| Crystal | System | Functional | Cell volume divided by the number of cation sites [Å³] |
|---|---|---|---|
| antipolar Pbca phase of HfO₂ with Sr substituted on 9.38% of the cation sites and 4.69% of the O sites vacant for charge compensation | stress-free, one quasi-random Hf29Sr3O61 cell | r²SCAN+rVV10 | 33.94 |